Relaxed structures from a DFT study of Ge on Al's site at the Al core of the 30° Shockley partial in AlSb (F-43m)

They can include metastable forms and reference structures, such as a clean host or a free molecule. Learned potentials proposed many of the starting structures, and made any amorphous part.

The defect in the dipole's cell (Al287GeSb288, net moment 1 μB), relaxed in r2SCAN:
576
Lattice="23.3494 -21.4254 1.0394 22.1577 21.4254 -0.9375 0 0 17.4789" pbc="T T T"
Sb 13.614 10.247 -0.391
Al 16.157 11.13 -0.255
Al 31.293 11.138 -0.332
Sb 18.73 6.684 -0.21
Sb 26.309 6.669 -0.184
Al 21.26 7.564 -0.177
Al 28.823 7.555 -0.244
Sb 21.23 10.238 -0.186
Sb 28.789 10.227 -0.243
Al 23.755 11.123 -0.185
Sb 16.188 13.811 -0.223
Al 26.273 14.689 -0.178
Al 18.8 4.012 -0.141
Sb 23.756 13.799 -0.142
Al 18.727 14.698 -0.147
Sb 26.3 17.364 -0.093
Al 16.572 0.457 0.045
Sb 18.799 17.374 -0.049
Al 21.335 18.283 -0.029
Sb 14.117 -0.488 0.135
Al 29.275 -3.116 0.232
Al 14.141 -3.17 0.298
Sb 31.924 -7.555 0.422
Al 11.684 -6.869 0.499
Sb 11.711 -4.239 0.508
Sb 34.572 -3.975 0.512
Sb 9.135 -7.632 0.642
Al 34.476 -6.652 0.572
Al 6.644 -3.15 0.773
Sb 6.698 -0.457 0.933
Al 37.087 -3.09 0.978
Al 4.249 0.487 1.047
Sb 44.903 -0.461 1.171
Al 42.403 0.448 1.239
Sb 4.609 3.144 1.322
Sb 37.213 -0.419 1.383
Al 7.176 4.013 1.396
Sb 7.237 6.692 1.496
Al 37.58 4.078 1.616
Sb 37.62 6.74 1.654
Al 9.789 7.549 1.704
Sb 12.439 3.074 1.826
Sb 35.076 3.25 1.8
Al 32.586 7.616 1.798
Sb 32.567 10.277 1.828
Al 12.354 11.148 1.784
Sb 14.911 6.682 1.872
Sb 30.094 6.675 1.928
Sb 17.431 10.245 1.943
Al 27.53 11.115 1.95
Sb 10.437 -0.67 1.997
Al 14.968 4.005 1.953
Al 30.161 3.997 1.987
Sb 22.525 6.672 2.015
Al 17.448 7.568 1.962
Al 25.046 7.557 2.002
Sb 25.012 10.23 1.996
Al 19.965 11.13 1.998
Sb 19.981 13.806 2.041
Sb 27.52 13.786 1.988
Sb 32.759 -0.471 2.089
Sb 20.074 3.115 2.066
Sb 27.653 3.106 2.057
Al 22.597 3.999 2.075
Al 22.508 14.699 2.055
Al 25.086 18.283 2.121
Sb 25.302 -0.459 2.208
Al 20.236 0.447 2.239
Al 27.813 0.433 2.165
Sb 22.564 17.375 2.15
Sb 17.729 -0.45 2.29
Al 12.821 0.448 2.252
Sb 20.401 -18.297 2.397
Al 22.92 -17.39 2.36
Sb 22.992 -14.714 2.442
Al 22.99 -6.688 2.446
Sb 22.929 -4.015 2.368
Al 17.876 -3.123 2.401
Al 25.452 -3.129 2.37
Al 17.972 -13.806 2.506
Al 25.519 -13.822 2.452
Sb 17.977 -11.135 2.533
Sb 25.547 -11.145 2.482
Al 28.08 -10.259 2.53
Al 20.493 -10.248 2.483
Sb 20.47 -7.575 2.464
Sb 28.075 -7.581 2.497
Al 15.42 -6.707 2.549
Sb 15.376 -4.032 2.498
Sb 30.58 -4.01 2.457
Al 33.118 -3.092 2.539
Al 30.609 -6.687 2.577
Al 10.399 -3.284 2.619
Al 35.065 0.71 2.61
Sb 33.168 -11.18 2.692
Al 12.935 -10.29 2.673
Sb 12.92 -7.627 2.71
Sb 35.737 -7.589 2.78
Al 7.873 -6.757 2.841
Sb 7.885 -4.092 2.906
Al 38.28 -6.712 3.001
Al 8.162 0.458 3.003
Sb 38.375 -4.036 3.125
Al 40.922 -3.146 3.201
Sb 3.083 -0.46 3.241
Al 0.59 0.459 3.306
Sb 41.162 -0.474 3.409
Al 38.664 0.399 3.513
Sb 8.501 3.084 3.564
Sb 38.805 3.101 3.752
Al 11.077 3.912 3.944
Sb 11.075 6.615 3.919
Al 36.366 7.609 3.859
Al 33.87 4.174 3.993
Sb 33.828 6.814 3.989
Al 13.613 7.544 4.04
Sb 13.62 10.235 3.993
Al 31.308 11.137 4.033
Al 28.833 7.566 4.117
Sb 28.797 10.238 4.122
Al 16.158 11.13 4.122
Sb 16.254 3.114 4.178
Sb 31.428 3.099 4.158
Al 18.789 4.002 4.232
Al 26.386 3.997 4.235
Sb 18.723 6.676 4.162
Sb 26.318 6.672 4.181
Al 21.254 7.561 4.194
Sb 21.231 10.237 4.183
Al 23.756 11.127 4.185
Sb 16.183 13.812 4.161
Sb 23.767 13.804 4.227
Al 18.721 14.696 4.233
Al 26.288 14.698 4.19
Al 31.528 0.4 4.296
Sb 23.874 3.109 4.267
Sb 18.793 17.371 4.348
Sb 26.342 17.378 4.275
Sb 21.535 -0.454 4.41
Sb 29.024 -0.462 4.392
Al 16.406 0.45 4.442
Al 24.039 0.438 4.384
Al 21.323 18.281 4.355
Sb 24.165 -18.288 4.54
Al 21.659 -3.125 4.544
Al 19.147 -17.399 4.6
Al 26.701 -17.384 4.554
Sb 26.78 -14.708 4.642
Al 21.731 -13.822 4.635
Sb 24.259 -7.579 4.64
Sb 19.149 -4.019 4.581
Sb 26.735 -4.022 4.577
Al 29.263 -3.124 4.606
Sb 13.877 -0.47 4.562
Sb 19.214 -14.719 4.674
Al 29.32 -13.822 4.71
Sb 21.75 -11.144 4.666
Sb 29.36 -11.14 4.729
Al 16.719 -10.256 4.729
Al 24.275 -10.254 4.662
Sb 16.697 -7.586 4.718
Al 19.208 -6.691 4.651
Al 26.789 -6.696 4.667
Al 14.097 -3.14 4.671
Sb 14.213 -11.161 4.826
Al 31.901 -10.251 4.85
Sb 31.919 -7.556 4.789
Sb 34.494 -3.911 4.799
Al 11.625 -6.697 4.877
Al 34.457 -6.616 4.906
Sb 11.589 -3.999 4.892
Sb 9.129 -7.619 5.01
Al 6.709 -3.156 5.139
Sb 6.976 -0.473 5.244
Al 35.116 0.714 5.226
Al 37.077 -3.101 5.282
Al 4.447 0.456 5.379
Sb 44.827 -0.461 5.569
Al 42.33 0.451 5.648
Sb 37.432 -0.472 5.721
Sb 4.639 3.129 5.682
Al 7.195 4.005 5.745
Sb 7.249 6.687 5.854
Al 37.606 4.081 5.954
Sb 37.628 6.743 6.023
Sb 35.116 3.233 6.123
Al 9.796 7.55 6.066
Al 12.345 11.175 6.142
Sb 12.399 3.048 6.219
Al 32.579 7.628 6.199
Sb 32.565 10.286 6.21
Al 14.946 3.978 6.335
Al 30.148 4.007 6.321
Sb 14.9 6.661 6.253
Sb 30.087 6.683 6.296
Al 17.44 7.556 6.335
Sb 17.43 10.235 6.315
Al 27.529 11.112 6.317
Sb 20.08 3.115 6.431
Sb 27.643 3.108 6.425
Al 22.6 4 6.441
Sb 22.527 6.672 6.382
Al 25.048 7.556 6.366
Sb 25.012 10.228 6.363
Al 19.965 11.122 6.368
Sb 19.985 13.799 6.41
Sb 27.516 13.782 6.363
Al 22.511 14.697 6.422
Sb 32.956 -0.396 6.451
Sb 22.575 17.373 6.516
Al 25.096 18.287 6.479
Sb 17.758 -0.456 6.59
Sb 25.269 -0.462 6.597
Al 20.257 0.446 6.569
Al 27.769 0.436 6.561
Al 22.909 -17.388 6.735
Sb 22.923 -4.016 6.743
Al 25.444 -3.131 6.74
Sb 20.386 -18.295 6.773
Sb 22.987 -14.712 6.814
Al 25.513 -13.814 6.825
Sb 20.468 -7.574 6.84
Al 22.988 -6.689 6.819
Sb 15.377 -4.039 6.837
Sb 30.591 -3.987 6.828
Al 17.876 -3.127 6.753
Al 12.665 0.429 6.805
Al 17.978 -13.803 6.873
Sb 17.978 -11.132 6.907
Sb 25.547 -11.137 6.851
Al 28.081 -10.25 6.902
Al 20.494 -10.247 6.856
Sb 28.082 -7.57 6.867
Al 15.425 -6.712 6.903
Al 30.618 -6.67 6.945
Al 33.125 -3.042 6.9
Al 12.934 -10.293 7.008
Sb 12.924 -7.632 7.004
Sb 33.169 -11.178 7.06
Sb 35.713 -7.553 7.134
Al 7.868 -6.767 7.22
Al 10.374 -3.28 7.194
Sb 7.864 -4.107 7.313
Al 38.261 -6.697 7.377
Sb 38.308 -4.016 7.494
Sb 3.128 -0.453 7.534
Al 40.869 -3.134 7.571
Al 0.63 0.46 7.623
Al 8.003 0.487 7.559
Sb 10.37 -0.662 7.811
Sb 41.061 -0.456 7.827
Al 38.556 0.475 7.966
Sb 8.463 3.115 7.955
Sb 38.786 3.149 8.135
Al 36.362 7.616 8.225
Al 11.056 3.928 8.326
Al 33.866 4.059 8.335
Sb 11.066 6.628 8.292
Sb 33.852 6.73 8.347
Al 13.604 7.56 8.406
Sb 13.61 10.256 8.354
Al 31.294 11.139 8.406
Sb 16.277 3.112 8.546
Sb 31.387 3.14 8.516
Sb 18.732 6.682 8.531
Al 28.82 7.561 8.486
Sb 28.788 10.232 8.491
Al 16.155 11.133 8.487
Sb 16.181 13.815 8.523
Al 31.599 0.478 8.585
Sb 23.866 3.107 8.637
Al 18.801 4.011 8.599
Al 26.379 3.999 8.605
Sb 26.307 6.671 8.552
Al 21.261 7.563 8.563
Sb 21.233 10.236 8.555
Al 23.757 11.122 8.555
Sb 23.758 13.797 8.599
Al 18.722 14.699 8.595
Al 26.275 14.688 8.562
Sb 26.303 17.364 8.649
Sb 29.092 -0.447 8.726
Sb 18.785 17.375 8.698
Al 21.326 18.283 8.715
Sb 21.483 -0.453 8.789
Al 23.994 0.436 8.763
Al 16.573 0.456 8.785
Sb 24.175 -18.289 8.901
Al 26.712 -17.387 8.911
Sb 26.734 -4.014 8.943
Al 21.638 -3.124 8.911
Sb 14.118 -0.488 8.874
Al 19.145 -17.393 8.978
Sb 19.212 -14.715 9.047
Sb 26.785 -14.71 9.002
Al 21.73 -13.82 9.008
Sb 21.754 -11.143 9.036
Al 24.277 -10.253 9.034
Sb 24.264 -7.577 9.009
Al 19.194 -6.689 9.022
Al 26.792 -6.689 9.034
Sb 19.127 -4.015 8.951
Al 14.141 -3.17 9.037
Al 29.261 -3.114 8.967
Al 29.326 -13.833 9.073
Sb 29.36 -11.148 9.096
Al 16.707 -10.255 9.099
Sb 16.679 -7.582 9.091
Sb 14.19 -11.139 9.195
Al 31.899 -10.254 9.219
Sb 31.912 -7.558 9.16
Al 11.685 -6.869 9.238
Sb 11.712 -4.238 9.247
Sb 34.459 -3.903 9.182
Al 34.443 -6.608 9.282
Sb 9.136 -7.631 9.38
Al 6.646 -3.15 9.514
Al 37.023 -3.067 9.673
Sb 6.699 -0.457 9.674
Al 4.25 0.487 9.788
Sb 44.9 -0.461 9.911
Al 42.4 0.447 9.979
Sb 37.203 -0.407 10.11
Sb 4.609 3.144 10.062
Al 7.177 4.014 10.136
Sb 7.238 6.694 10.236
Al 37.579 4.08 10.353
Sb 37.619 6.742 10.393
Al 9.79 7.55 10.443
Sb 35.071 3.263 10.536
Al 32.586 7.621 10.536
Al 12.341 11.183 10.516
Sb 12.44 3.074 10.566
Sb 14.912 6.683 10.611
Sb 32.568 10.281 10.567
Sb 10.438 -0.67 10.738
Al 14.968 4.006 10.692
Al 30.145 4.024 10.713
Sb 30.088 6.695 10.662
Al 17.449 7.569 10.702
Al 25.048 7.556 10.741
Sb 17.431 10.246 10.682
Sb 25.014 10.229 10.736
Al 19.965 11.13 10.737
Al 27.532 11.114 10.689
Sb 27.522 13.785 10.728
Sb 32.736 -0.435 10.829
Sb 20.076 3.114 10.805
Sb 27.645 3.114 10.792
Al 22.598 3.998 10.814
Sb 22.527 6.671 10.755
Sb 19.98 13.806 10.78
Al 22.508 14.698 10.794
Sb 25.29 -0.456 10.942
Al 27.797 0.442 10.894
Sb 22.562 17.374 10.888
Al 25.085 18.283 10.86
Sb 17.73 -0.451 11.03
Al 12.822 0.448 10.992
Al 20.237 0.446 10.978
Sb 20.4 -18.298 11.138
Al 22.919 -17.39 11.101
Sb 22.915 -4.016 11.103
Al 17.877 -3.123 11.14
Al 25.431 -3.126 11.1
Sb 22.991 -14.714 11.182
Al 17.972 -13.805 11.245
Al 25.518 -13.823 11.192
Sb 25.545 -11.145 11.221
Al 20.492 -10.249 11.223
Sb 20.469 -7.576 11.203
Sb 28.069 -7.581 11.237
Al 22.988 -6.689 11.184
Sb 15.376 -4.032 11.237
Sb 30.549 -4.009 11.195
Sb 17.976 -11.135 11.272
Al 28.078 -10.26 11.27
Al 15.42 -6.707 11.288
Al 30.601 -6.686 11.315
Al 33.062 -3.053 11.281
Al 35.058 0.722 11.334
Sb 33.167 -11.178 11.431
Al 12.936 -10.289 11.412
Sb 12.921 -7.626 11.449
Al 10.401 -3.284 11.36
Sb 35.707 -7.538 11.51
Al 7.874 -6.757 11.581
Sb 7.888 -4.093 11.647
Al 38.261 -6.697 11.738
Al 8.164 0.458 11.743
Sb 38.302 -4.018 11.847
Al 40.875 -3.143 11.931
Sb 3.081 -0.46 11.98
Al 0.588 0.458 12.045
Sb 41.15 -0.474 12.147
Al 38.653 0.399 12.252
Sb 8.502 3.084 12.304
Sb 38.8 3.101 12.49
Al 36.366 7.611 12.598
Al 11.078 3.913 12.684
Al 33.865 4.183 12.73
Sb 11.075 6.617 12.658
Sb 33.827 6.821 12.728
Sb 13.614 10.249 12.719
Al 13.61 7.554 12.772
Al 31.309 11.138 12.774
Sb 16.255 3.113 12.917
Sb 31.408 3.143 12.885
Sb 18.724 6.676 12.901
Sb 26.318 6.673 12.922
Al 21.255 7.56 12.934
Al 28.832 7.569 12.86
Sb 21.232 10.236 12.922
Sb 28.797 10.24 12.864
Al 16.153 11.137 12.856
Al 23.757 11.125 12.925
Sb 16.175 13.82 12.892
Al 26.289 14.696 12.93
Al 31.484 0.457 13.004
Sb 23.873 3.109 13.007
Al 18.791 4.001 12.972
Al 26.384 3.999 12.976
Sb 23.768 13.803 12.965
Al 18.716 14.7 12.968
Sb 26.343 17.377 13.013
Sb 29 -0.45 13.122
Al 24.037 0.44 13.125
Sb 18.775 17.376 13.071
Al 21.311 18.281 13.086
Sb 21.534 -0.454 13.15
Al 16.407 0.449 13.182
Sb 24.164 -18.289 13.28
Al 19.143 -17.4 13.339
Al 26.701 -17.384 13.294
Sb 19.148 -4.019 13.322
Sb 26.701 -4.023 13.307
Al 21.658 -3.125 13.285
Al 29.215 -3.113 13.318
Sb 13.879 -0.47 13.302
Sb 19.212 -14.72 13.413
Sb 26.779 -14.708 13.381
Al 21.73 -13.823 13.374
Sb 21.748 -11.145 13.405
Al 24.272 -10.256 13.402
Sb 24.256 -7.58 13.379
Al 19.208 -6.691 13.391
Al 26.785 -6.696 13.407
Al 14.099 -3.14 13.412
Al 29.319 -13.823 13.45
Sb 29.357 -11.141 13.469
Al 16.72 -10.255 13.469
Sb 16.697 -7.585 13.458
Sb 31.912 -7.56 13.526
Sb 34.45 -3.882 13.542
Sb 14.214 -11.159 13.565
Al 31.899 -10.255 13.59
Al 11.626 -6.697 13.617
Sb 11.591 -3.999 13.632
Al 34.435 -6.6 13.666
Sb 9.13 -7.619 13.75
Al 6.71 -3.156 13.877
Al 35.119 0.721 13.943
Al 37.049 -3.088 14.047
Sb 6.976 -0.473 13.982
Al 4.447 0.456 14.118
Sb 44.822 -0.461 14.306
Al 42.323 0.45 14.386
Sb 4.639 3.128 14.421
Sb 37.426 -0.463 14.468
Al 7.195 4.005 14.485
Sb 7.249 6.687 14.593
Al 37.601 4.08 14.693
Sb 37.627 6.742 14.762
Al 9.796 7.55 14.806
Sb 35.109 3.234 14.86
Al 32.58 7.628 14.942
Al 12.347 11.172 14.878
Sb 12.399 3.048 14.958
Sb 14.899 6.663 14.985
Sb 30.086 6.687 15.041
Sb 17.428 10.237 15.048
Sb 32.565 10.286 14.952
Sb 32.917 -0.336 15.13
Al 14.946 3.98 15.071
Al 30.144 4.012 15.069
Sb 22.528 6.672 15.123
Al 17.439 7.558 15.071
Al 25.049 7.555 15.108
Sb 25.012 10.228 15.104
Al 19.963 11.124 15.104
Al 27.53 11.11 15.061
Sb 19.984 13.8 15.144
Sb 27.516 13.78 15.104
Sb 20.081 3.115 15.172
Sb 27.642 3.111 15.168
Al 22.602 3.999 15.184
Al 22.511 14.697 15.158
Sb 22.571 17.374 15.246
Al 25.093 18.287 15.214
Sb 17.76 -0.456 15.331
Sb 25.268 -0.461 15.34
Al 20.259 0.446 15.311
Al 27.766 0.438 15.305
Sb 20.383 -18.296 15.512
Al 22.906 -17.389 15.474
Sb 22.921 -4.016 15.486
Sb 30.524 -3.998 15.52
Al 17.878 -3.127 15.495
Al 25.441 -3.129 15.485
Al 12.665 0.429 15.544
Sb 22.985 -14.713 15.553
Al 17.977 -13.803 15.612
Al 25.512 -13.815 15.564
Sb 17.978 -11.133 15.647
Sb 25.545 -11.138 15.591
Al 28.079 -10.252 15.643
Al 20.494 -10.248 15.596
Sb 20.468 -7.575 15.58
Sb 28.082 -7.571 15.607
Al 15.426 -6.712 15.643
Al 22.988 -6.689 15.559
Sb 15.379 -4.038 15.578
Al 12.935 -10.293 15.749
Sb 12.924 -7.632 15.744
Al 30.621 -6.678 15.682
Ge 33.08 -3.002 15.687
Sb 33.169 -11.179 15.799
Sb 35.716 -7.557 15.872
Al 10.373 -3.28 15.934
Al 7.868 -6.768 15.96
Al 38.263 -6.695 16.114
Sb 7.864 -4.107 16.053
Sb 38.317 -4.015 16.236
Al 40.874 -3.134 16.306
Sb 3.127 -0.453 16.271
Al 8.002 0.486 16.298
Al 0.628 0.46 16.36
Sb 10.369 -0.663 16.549
Sb 41.06 -0.456 16.568
Al 38.554 0.474 16.717
Sb 8.462 3.115 16.695
Sb 38.783 3.149 16.875
Sb 11.065 6.627 17.031
Al 36.362 7.615 16.965
Al 11.055 3.928 17.065
Al 33.869 4.053 17.08
Sb 33.853 6.725 17.088
Al 13.606 7.554 17.142
Al 31.609 0.461 17.333
Sb 16.276 3.114 17.284
Sb 31.393 3.127 17.255
Sb 23.869 3.106 17.381
Al 26.383 3.997 17.351
Sb 21.487 -0.453 17.532
Sb 29.098 -0.451 17.466
Al 23.998 0.434 17.509
Sb 24.175 -18.289 17.639
Al 26.711 -17.387 17.649
Al 19.143 -17.394 17.717
Sb 26.785 -14.71 17.741
Al 21.73 -13.82 17.747
Sb 24.266 -7.576 17.749
Sb 19.131 -4.014 17.694
Sb 26.744 -4.014 17.683
Al 21.644 -3.123 17.657
Sb 19.212 -14.715 17.786
Al 29.327 -13.833 17.812
Sb 21.754 -11.143 17.776
Sb 29.362 -11.148 17.836
Al 16.707 -10.255 17.839
Al 24.277 -10.252 17.774
Sb 16.68 -7.582 17.831
Al 19.194 -6.689 17.762
Al 26.794 -6.69 17.776
Sb 14.191 -11.14 17.935
Al 31.901 -10.251 17.958
